## CrSiB (Cmcm)
r²SCAN results
net magnetic moment: 0.00 μB per atom

## B2Co3Zr (P6/mmm)
r²SCAN results
largest atomic moment: 0.05 μB
magnetisation: 0.04 T
size of the spin polarisation at Fermi level: 12 %

## AgKO (I4/mmm)
r2SCAN+rVV10 results
density: 4.21 g/cm³
energy above competing phases: -26 meV/atom
cohesive energy: 3.20 eV/atom
experiment: AgKO (tetragonal, I-4): density = 4.01 g/cm³ (directly measured density)

## fluorite-type niobium dihydride
r²SCAN results
density: 6.71 g/cm³
energy above competing phases: -32 meV/atom
cohesive energy: 3.96 eV/atom
states at Fermi level: 0.31 per eV per atom
experiment: cohesive energy = 4.13 eV per atom

## Cs2O3Sn2 (R-3m)
mBJ results
computed excess of the least direct gap over the band gap in mBJ: 0.00 eV

## KO2Y (R-3m)
r2SCAN+rVV10 results
formation energy: -3.07 eV per atom

## Li2MnNiO4 (P2/c)
r2SCAN+U results
largest atomic moment: 2.64 μB
magnetisation: 0.00 T
lead of parallel spins over the best other order: -16 meV per magnetic atom

## BaMg2V2O8 (I41/acd)
r²SCAN results
formation energy: -2.96 eV per atom

## wolframite-type ScNbO4 (P2/c)
derived from perturbation theory for the dielectric response (r2SCAN) results
largest principal refractive index: 2.29
largest principal Born charge of Sc: 5.15 e

## aurous cyanide (AuCN) (P6mm)
r2SCAN with independent particles and rev-vdW-DF2's gap results
electronic permittivity by independent particles: 6.51
spread of the onset of absorption between polarisations: 1.38 eV

## yttrium metaborate (YB3O6) (Ibam)
r2SCAN+rVV10 results
formation energy: -3.01 eV per atom

## In3AlSe6 (Cm)
r2SCAN+rVV10 results
volume: 27.1 Å³ per atom